{"formula": "Au2AgSb", "sg": "P4/mmm", "xc": "PBEsol", "average Fermi velocity [10⁵ m/s]": 9.494, "elastic modulus C11 [GPa]": 113.5, "elastic modulus C12 [GPa]": 123.3, "elastic modulus C13 [GPa]": 55.77, "elastic modulus C33 [GPa]": 202.3, "elastic modulus C44 [GPa]": -1.89}
{"formula": "Y3Pd2Al7", "sg": "R-3m", "xc": "r2SCAN", "calculated density [g/cm³]": 4.924, "avg. NN distance rNN [Å]": 2.744, "unit-cell parameter a [Å]": 5.485, "length of lattice vector c [Å]": 25.96, "mean bond length between the Pd site and its 6 nearest neighbours [Å]": 2.595}